Simulation summary

With DFT (PBEsol), we obtain for ZnLaSn (space group P4/nmm, tetragonal) (on the lattice of MgLaSn) a bulk resistivity at room temperature of 109.3 μΩ-cm.